Li2SrNb2O7 (I4/mmm) was studied in r²SCAN, where its electron band mass equals 0.44 m0.

Within r2SCAN+rVV10, PbGe2Cl6 (C2/m) (-3% uniaxial strain along [100]) is found to have a calculated band gap of 3.15 eV.